Computed values

LaPbO2Cl (P21/m), (010) surface, 8.2 Å film by PBEsol+D3 → theoretical E$_g$^dir 3.225 eV
AlIn$_2$GaN$_4$ (I-4, No. 82) by GFN1-xTB (tight binding) → bulk modulus B 87 GPa